Crystal	Space group	Case	Method	μn at 900 K from AMSET [cm² V⁻¹ s⁻¹]	μe (AMSET, 900 K, second-best axis) [cm² V⁻¹ s⁻¹]	Polar optical phonon (POP) fraction of intrinsic electron scattering at 900 K [%]	Electron POP scattering rate at 900 K (undoped crystal) [per ps]	Electron drift mobility μ computed using AMSET at a carrier density of 10¹⁹ cm⁻³ and 900 K [cm² V⁻¹ s⁻¹]	Electrical conductivity at an electron concentration of 10¹⁹ cm⁻³ and 900 K (AMSET) [S/cm]
Mo1 Na1 O2	P1̄, triclinic	temperature: 900, bands: hse06, carriers: electrons, doping: 19	AMSET without the carriers' screening of phonons (r2SCAN's bands fitted to HSE06's, with spin-orbit coupling)	3	2	97	354.1	2	4
Ag1 Cu1 Sc2 Te4	P3m1, trigonal	temperature: 900, bands: hse06, carriers: electrons, doping: 19	AMSET without the carriers' screening of phonons (r2SCAN's bands fitted to HSE06's, with spin-orbit coupling)	11	16	91	183.3	10	18
Ac1 P1	Fm3̄m, cubic	temperature: 900, bands: hse06, carriers: electrons, doping: 19	AMSET without the carriers' screening of phonons (r2SCAN's bands fitted to HSE06's, with spin-orbit coupling)	42	42	95	165.1	41	84
Os1 Si2	Cmce, orthorhombic	temperature: 900, bands: hse06, carriers: electrons, doping: 19	AMSET without the carriers' screening of phonons (r2SCAN's bands fitted to HSE06's, with spin-orbit coupling)	36	36	96	90.4	34	54